Computed values

## pristine Si(100) in the p(2×2) buckled-dimer reconstruction after an uptake of 6.8 F atoms nm⁻², recoil ejection of F from the surface, outermost F atom with 1 F-Si bond to the surface, recoil along the outward surface normal, 1.18 nm² cell, 0 K
r²SCAN results
remark: Bader's method divides the host's own bonds unreliably
average Bader charge on the bonded Si neighbours prior to recoil: 0.82 e